First-principles data

With HSE06-D3(BJ)//r2SCAN+rVV10, we obtain for the reaction Ni* + Cl* + HCOOH(g) → Ni(HCOO)* + HCl(g) at a top Ni atom (originally bonded to 5 Cl) on (10-14) NiCl2 (cell area 1.44 nm²) (remark: not checked against measurements) a reaction energy of the ligand's uptake of 0.52 eV. With ωB97X-D3(BJ), we obtain for gaseous P(vinyl)3 (name: trivinylphosphine) a Hirshfeld charge on the P atom of 0.13 e, a least positive Hirshfeld charge on one vinyl ligand of -0.06 e and a most positive Hirshfeld charge on one vinyl ligand of -0.02 e. Calculations on a pair of neutral Ga and Pb atoms in vacuum (energy: CM frame, scattering: classical, potential: repulsive part, state: lowest found) with scalar-relativistic PBE0 (remark: not checked against measurements) yield a momentum-transfer cross section (at 100 eV) of 4.85 Å², a momentum-transfer cross section (at 300 eV) of 3.17 Å², a momentum-transfer cross section (at 1000 eV) of 1.80 Å² and a momentum-transfer cross section (at 3000 eV) of 0.991 Å². With DFT-PBEsol, we obtain for a 5-atom Ag cluster on bare TiC(100) (lowest form found, unreacted with the surface) (remark: the same calculation in r2SCAN+rVV10 missed its lab check) a binding energy per atom against isolated adatoms (positive if bound) of 0.61 eV, an energy to detach one atom as an isolated adatom of 0.84 eV, an energy per atom relative to the bulk metal of 0.67 eV, a binding energy per atom against free atoms (positive if bound) of 2.42 eV and an energy to split into adsorbed clusters of 3 and 2 atoms of 1.08 eV. With CCSD(T)//ωB97X-D3(BJ), we obtain for the gas-phase DEA channel CF3CN + e⁻ → CF3⁻ + CN (parent molecule: trifluoroacetonitrile) (remark: not checked against measurements) a thermochemical threshold energy at 0 K of 3.05 eV. With r2SCAN-D4//ωB97X-D3(BJ), we obtain for the gas-phase dissociation InEtCl2 → InCl2 + C2H5 (remark: not checked against measurements) a bond dissociation energy at 0 K of 2.20 eV. Calculations on an O atom (in C9H24HfN3O3; bonded to 2 O, and to Hf of the surface) of the adsorbed product of the step O-Hf(NEtMe)3* + O3 → O-Hf(NEtMe)2(NMeCHMe-OOOH)* (earlier: Hf(NEtMe)4 binds at O-H and loses NEtMe as HNEtMe) on (-111)-oriented monoclinic HfO2 after surface hydroxylation (2.3 × 10¹⁴ terminal and 2.3 × 10¹⁴ bridging OH groups/cm²) (areal coverage of 0.76 per square nanometer) with HSE06 ΔSCF on r2SCAN+rVV10 geometries (remark: its lab check passed, but had no case like this; the product may have lower forms; less sure, as electrons probably drifted into a level that the hole pulls down) yield a core-level O 1s binding energy (from the vacuum level of the adsorbate-free surface, calibrated to one measured line) of 540.68 eV and a core-level O 1s binding-energy shift (relative to the substrate's own line) of 5.49 eV. With DFT-HSE06, we obtain for a normal Si–Si bond in the vicinity of the Si(001)-SiO2 interface (model no. 3) (1.6 Å into Si from interface 1, site bonded to 1 O and 3 Si) (remark: one site in one model; one charge is only metastable; this method missed its lab check; includes rebonding) a mass-weighted displacement ΔQ between the charge states (+2/0) of 13.0 amu^½ Å. Calculations on an O atom (bonded to 4 In; 3.08 Å from the defect) at interstitial H (charge +1; as a hydroxyl; nearest metals Zn at 2.3 Å, Zn at 2.6 Å, Zn at 2.7 Å, In at 2.8 Å and In at 2.8 Å) in amorphous In-Ga-Zn-O (In:Ga:Zn = 4:2:3) with HSE06 on r2SCAN geometries (remark: such values missed their lab check; a learned potential made the glass) yield a quadrupole coupling C_Q of ¹⁷O of -2.18 MHz. Calculations on the electron-attachment-induced cleavage of vapor-phase TiOF into neutral TiF and the atomic oxygen anion with CCSD(T)//ωB97X-D3(BJ) (remark: not checked against measurements; some of this molecule's thresholds have a large triples correction) yield a thermochemical threshold energy at 0 K of 5.64 eV. With rev-vdW-DF2, we obtain for the reaction N2H4* → NH2NH* + H* on Mo(110) precovered with 1.7 (CH3)3CN per nm² (1.75 nm² cell) (remark: this method missed its lab check on clean surfaces' barriers; any barrier to entering the layer is left out) an energy of the transition state relative to the gas-phase reactant of -1.12 eV. Calculations on an O atom (bonded to 1 In, 1 Ga and 1 Zn; 3.23 Å from the defect) at interstitial H (charge -1; as a hydroxyl; nearest metals Ga at 2.5 Å, Ga at 2.6 Å, Ga at 2.9 Å, Ga at 3.0 Å and Zn at 3.2 Å) in amorphous In-Ga-Zn oxide (In:Ga:Zn = 1:2:1) with LAK on r2SCAN geometries (remark: such values missed their lab check; a learned potential made the glass; metals trap two of the electrons, and in HSE06 such forms are almost never as stable as charge +1) yield a quadrupole coupling C_Q of ¹⁷O of 4.28 MHz. Calculations on migration of the Ag_{Ni}–v_{Ni} pair in MnP-type NiSi (Pnma) (path: the lowest for long-range travel) with RPBE (remark: a rival form or path lies close; not checked against measurements) yield a lowest principal value of the saddle's elastic dipole less the ground state's orientation average (positive if it expands the crystal) of 2.0 eV, a middle principal value of the saddle's elastic dipole less the ground state's orientation average (positive if it expands the crystal) of 5.7 eV and a highest principal value of the saddle's elastic dipole less the ground state's orientation average (positive if it expands the crystal) of 7.7 eV. Calculations on chlorine interstitial defect in a-Ga-Zn-O, Ga/Zn = 1/2 (charge -1, as a chloride ion, with Cl bonded to Zn at 2.34 Å, Zn at 2.39 Å, Zn at 2.55 Å) with DFT-r2SCAN (remark: a learned potential made the glass) yield a highest harmonic wavenumber of the defect's atoms, with the host held of 254 cm-1 and a Bader charge of that Cl of -0.65 e. With DFT-r2SCAN, we obtain for the point defect Si_{i} in beta-N4Si3 (defect charge of -2) a Bader charge of N (mean over 4 atoms 2.9 Å from the defect's centre) of -2.31 e, a Bader charge of N (one atom 3.0 Å from the defect's centre) of -2.32 e, a Bader charge of Si (mean over 2 atoms 3.3 Å from the defect's centre) of 3.08 e, a Bader charge of N (mean over 2 atoms 3.3 Å from the defect's centre) of -2.32 e, a Bader charge of Si (mean over 2 atoms 3.9 Å from the defect's centre) of 3.08 e and a Bader charge of N (one atom 4.2 Å from the defect's centre) of -2.30 e. Calculations on initially bare TiN(100), after replacing 5.6 N per nm² by 3 Cl each (cell area 0.71 nm²) with r2SCAN+rVV10 (remark: a rebuilt layer, which a real surface needn't reach) yield a mean Bader charge (added Cl bonded to 2 Ti, with at least one of those over 0.6 Å above it) of -0.65 e and a mean Cl-Ti bond length (added Cl bonded to 2 Ti, with at least one of those over 0.6 Å above it) of 2.475 Å. Calculations on cleavage along the (100) plane of cubic MgO (Fm-3m) (cleaved between atomic layers 2.10 Å apart, each surface terminated by both Mg and O) with DFT-r2SCAN (remark: on a k-mesh that may miss the band edges) yield a calculated band gap (rigidly separated, far apart) of 3.93 eV. Calculations on monoclinic (P21/c) ZrO2 with Sr on 3.12% of the cation sites and W on 3.12% of the cation sites (stress-free, one quasi-random Zr30SrWO64 cell) with DFT-PBEsol (remark: not checked against measurements) yield a mean optical permittivity of 5.36. With HSE06 ΔSCF on r2SCAN geometries, we obtain for a random atom in amorphous In-Ga-Zn-O (In:Ga:Zn = 2:2:1) (in the absence of defects) (remark: not checked against measurements; a learned potential made the glass) a core-level Ga 2p binding-energy shift (relative to its element's mean in the defect-free film, mean over 16 sites) of -0.10 eV, a core-level Ga 2p binding-energy shift (relative to its element's mean in the defect-free film, lowest of 16 sites) of -0.49 eV, a core-level Ga 2p binding-energy shift (relative to its element's mean in the defect-free film, highest of 16 sites) of 0.27 eV, a scatter (1σ) of the core-level Ga 2p binding-energy shift (over 16 sites) of 0.18 eV, a core-level Ga 2p binding-energy shift (relative to its element's mean in the defect-free film, mean over the 9 sites where it's bonded to 4 O) of -0.06 eV and a core-level Ga 2p binding-energy shift (relative to its element's mean in the defect-free film, mean over the 7 sites where it's bonded to 5 O) of -0.15 eV. Calculations on an isolated pair of neutral Co and Cd atoms (lowest electronic state found, relative to the separate atoms) with scalar-relativistic MP2 (remark: not checked against measurements) yield an interaction energy (0.8 Å apart) of 357.0 eV, an interaction energy (0.9 Å apart) of 225.6 eV, an interaction energy (1 Å apart) of 145.6 eV, an interaction energy (1.1 Å apart) of 94.58 eV, an interaction energy (1.2 Å apart) of 61.51 eV and an interaction energy (1.5 Å apart) of 17.43 eV. Calculations on the reaction NH3(g) → NH2* + H* (dissociative adsorption) at the two atoms of one dimer (bare Ge and bare Ge) on 2×1-reconstructed Ge(001), otherwise H-terminated (surface supercell of 2.56 nm²) with RPBE//r2SCAN+rVV10 (remark: r2SCAN+rVV10 missed its lab check on barriers) yield an activation barrier (from the adsorbed state) of 1.32 eV, a transition-state energy (relative to the separated reactants) of 0.67 eV and a reverse barrier of 1.15 eV. Calculations on cleavage through a sheet of interstitial B in the (0001) plane of Ru (P63/mmc) (3.95 B per nm² or 1 per 4 primitive cells of the plane, neutral cell, cut between atomic planes 2.13 Å apart, with B on the relaxed surface after cleaving) with DFT-r2SCAN yield a Bader charge of B of 0.06 e, a shortest B-Ru distance of 2.012 Å and a height of B above the outermost host atom of 1.16 Å. With HSE06-D3(BJ)//r2SCAN+rVV10 with a ωB97M-V cluster correction, we obtain for the reaction BH3(g) → BH2* + H* (dissociative adsorption) at the two atoms of one dimer (bare Si and bare Si) on 2×1-reconstructed Si(001), otherwise Cl-terminated (surface supercell of 2.36 nm²) (remark: r2SCAN+rVV10 missed its lab check on barriers; a higher saddle may lie on the way; the saddle covers only a later part of the step) an activation barrier (from the start of the path) of -0.01 eV, a transition-state energy (relative to the separated reactants) of -2.13 eV and a reverse barrier of 0.10 eV. With ωB97X-D3(BJ), we obtain for gaseous TiBr3I a dipole moment of 0.38 D. With HSE06 (partly with r2SCAN force constants) + T-matrix and Boltzmann transport, we obtain for Fe on B's site in cubic BAs (F-43m) (charge +1, no free-carrier scattering, 1e20 defects/cm³) (remark: the same calculation in r2SCAN missed its lab check on dopants that give free carriers; from a small supercell, whose images affect the defect strongly) a lattice thermal conductivity at 300 K (with only the defect's mass change) of 348 W/(m K) and a lattice thermal conductivity at 300 K (with only the defect's force-constant change) of 204 W/(m K). With rev-vdW-DF2//r2SCAN+rVV10, we obtain for the reaction Hf(NEtMe)4 → Hf(NEtMe)3* + NEtMe* (Hf(NEtMe)4 = tetrakis(ethylmethylamido)hafnium) on clean copper (100) surface (supercell area of 1.01 nm²) (remark: not checked against measurements) a reaction energy (from the separated reactants to the adsorbed products, with the surface annealed) of -1.79 eV. With ωB97M-V/C-PCM//B3LYP-D4, we obtain for HF-induced splitting of GeCl3-OGeH3 (GeO2 model cluster) at its Ge–O bond under aqueous conditions (microsolvated by 3 extra waters, 1 mol/L etchant, associative route) (remark: this method missed its lab check) a Gibbs energy of the reactant complex relative to the separated reactants (25 °C) of 41.3 kJ/mol, a Gibbs energy of the first transition state relative to the separated reactants (Ge-F forms and 2 H transfers, 25 °C) of 41.8 kJ/mol, a Gibbs energy of the first intermediate relative to the separated reactants (adduct, 25 °C) of 25.1 kJ/mol, a Gibbs energy of the second transition state relative to the separated reactants (Ge-O forms and H transfer, 25 °C) of 42.3 kJ/mol, a Gibbs energy of the second intermediate relative to the separated reactants (adduct, 25 °C) of 3.9 kJ/mol and a Gibbs energy of the third transition state relative to the separated reactants (Ge-O breaks and H transfer, 25 °C) of 47.8 kJ/mol. Calculations on gaseous MgCl(OiPr)⁺ (doublet, cation of: chloro(isopropoxo)magnesium) with ωB97X-D3(BJ) yield a zero-point energy of 2.634 eV. With optB88-vdW//rev-vdW-DF2, we obtain for CH2OH adspecies on the Si termination of C54 TiSi2(111) (remark: the same calculation in rev-vdW-DF2 missed its lab check) a formation energy (against CH4(g), H2O(g) and H2(g)) of 1.11 eV. Calculations on a zero-bias MIM junction of FE HfO2(001) (Pca2_1) with Mo(110) on both sides (8-cation-plane slab, molybdenum in the bcc structure strained in plane to fit the ferroelectric, abrupt interfaces, no domain walls, polarization taken relative to the cubic CaF2-type phase) with HSE06 band edges on the r2SCAN+rVV10 line-up (remark: this method missed its lab check) yield an electron barrier (interface that the polarization points away from) of 2.44 eV, an electron barrier (interface that the polarization points toward) of 2.67 eV, a hole barrier (interface that the polarization points away from) of 3.71 eV and a hole barrier (interface that the polarization points toward) of 3.49 eV. With rev-vdW-DF2//r2SCAN+rVV10, we obtain for TiCl4 adsorbed on bare zinc-blende ZnS(110) (associative (non-dissociative) adsorption at 0.82 nm⁻²) (remark: the same calculation in r2SCAN+rVV10 missed its lab check) an adsorption energy (negative if bound) of -0.61 eV. Calculations on the point defect Mn_{Al} in AlN (minimum-energy configuration at every charge state) with DFT-HSE06 (remark: not checked against measurements) yield a change in formation energy at a hydrostatic volume change of -1.5% (charge -1, Fermi level at the valence band top) of 124 meV, a change in formation energy at a hydrostatic volume change of +1.5% (charge -1, Fermi level at the valence band top) of -124 meV, a change in formation energy at -2% biaxial strain in the (001) plane (charge -1, Fermi level at the valence band top) of 407 meV, a change in formation energy at +2% biaxial strain in the (001) plane (charge -1, Fermi level at the valence band top) of -449 meV, a change in formation energy at -1% strain under uniaxial stress along [100] in the most favourable orientation (charge -1, Fermi level at the valence band top) of 78 meV and a change in formation energy at +1% strain under uniaxial stress along [100] in the most favourable orientation (charge -1, Fermi level at the valence band top) of -82 meV.